Computed values

Formula, Symmetry, System, Theory, Remark, Result
NaAgF6 (sodium silver fluoride), "R-3, no. 148", "K at the Na position, substitution level 1/4", DFT-r2SCAN, -, lattice constant a 5.172 Å; lattice constant c 14.70 Å; mean distance from the doped site to its 6 nearest neighbours 2.615 Å; change in volume per atom 4.656 %
La5GaTe8, I-4, "neutral La vacancy (site 1 of 2), 28-atom cell, from the pure elements", DFT (LDA), doubtful: it includes the strain energy of another functional's geometry, formation energy 5.74 eV
Ba4SrAu intermetallic, "P21/m, no. 11", "(0 1 0) surface, 4.2 Å thick", DFT-PBEsol, -, surface energy 0.40 J/m²
Li3Ce2C4O12F, P63/mmc, -, SevenNet-0 (machine-learned potential), -, formation energy -2.18 eV per atom
B8 BaO, -, "Lu at the Ba position, 12.5% Lu substitution", GAM, doubtful, net spin moment of the cell 1 μB
Ti2WNi intermetallic, "P4/mmm, no. 123", "neutral W vacancy, relative to the pure elements, supercell of 32 atoms", DFT-HSE06, doubtful: it includes the strain energy of another functional's geometry, formation energy 2.15 eV
YCo9Si2, I41/amd, -, DFT-PBEsol, -, density of states within about 0.4 eV of the Fermi level 1.205 states/eV per atom; spin polarisation near the Fermi level -39.04 %; largest spin moment on one atom 1.092 μB
ordered Zr2Ga0.5Al0.5, "P4/mcc, no. 124", -, SCAN+rVV10, -, density of states within about 0.4 eV of the Fermi level 1.091 states/eV per atom
Br2CdI2Pb, "C2/m, no. 12", "neutral Pb vacancy, 36 atoms per supercell", vdW-DF2, doubtful, net spin moment of the cell 0.431 μB; largest spin moment on one atom 0.071 μB
BaMg2P2O8, P-3, "(10-11) surface, 8.0 Å film", DFT-r2SCAN, -, theoretical band gap 4.95 eV
Sr4Mg3Zn2 intermetallic, "C2/m, no. 12", -, SG4, doubtful: it includes the strain energy of another functional's geometry, formation energy -0.07 eV per atom
SrMg5Bi4 intermetallic, "P-3m1, no. 164", -, PBEsol+D3(BJ), -, theoretical gap between filled and empty levels 0.070 eV
LaIrIn2, Cmcm, "(010) surface, 5.1 Å film", DFT-PBEsol, -, surface energy 1.02 J/m²
ZnGa4Al5, P-1, -, DFT-r2SCAN, -, density of states within about 0.4 eV of the Fermi level 0.335 states/eV per atom
Re3P4, P-1, "neutral P vacancy (next to 1 P and 4 Re), 35-atom cell, Re-rich", r2SCAN+SOC, doubtful: it includes the strain energy of another functional's geometry, formation energy 2.65 eV
Be3SeS2, C2/m, -, r2SCAN+D3(BJ), -, formation energy -1.02 eV per atom